Calculated properties

r2SCAN on r2SCAN+rVV10 geometries run on bare a-InGaZnO₄ surface, surface Ga atom (bonded to 3 O, and to C of the adsorbate; 1.5 Å below the adsorbate-free surface's top heavy atom) beside reacted GaMe3 (split into C2H6Ga (on O) and CH3 (on Ga)), surface concentration Γ = 0.86 nm⁻² (remark: one small patch, and a learned potential made the glass; other products may be lower) finished: ground-state Bader charge of Ga = 1.68 e, net Bader charge of the core-ionized gallium atom, core-hole charge included = 2.03 e
r2SCAN run on hexagonal GaN, F interstitial defect (Fᵢ), defect charge of -1 finished: 3-atom average of the Ga net atomic charge (Bader) at 2.0 Å from the defect center = 1.69 e, 3-atom average of the N net atomic charge (Bader) at 2.3 Å from the defect center = -1.58 e, 3-atom average of the N net atomic charge (Bader) at 2.4 Å from the defect center = -1.61 e, 3-atom average of the Ga net atomic charge (Bader) at 2.6 Å from the defect center = 1.61 e, 3-atom average of the Ga net atomic charge (Bader) at 3.8 Å from the defect center = 1.61 e
r2SCAN run on monoclinic Ga₂O₃, substitutional C impurity at the O site (C_O), charge 0, on the O site with 3 Ga at 1.84 to 1.94 Å, atom: Ga with 5 O at 1.96 to 2.21 Å and 1 C at 1.97 Å, 2.0 Å from the defect finished: ground-state Bader charge of Ga = 1.81 e, Δq_Bader(Ga) relative to the pristine bulk = -0.19 e
r2SCAN run on zinc-blende GaAs, H-vacancy pair (Hᵢ–V_Ga), charge -2, atom: Ga with 4 As at 2.41 to 2.49 Å, 3.9 Å from the defect finished: ground-state Bader charge of Ga = 0.63 e, Δq_Bader(Ga) relative to the pristine bulk = -0.04 e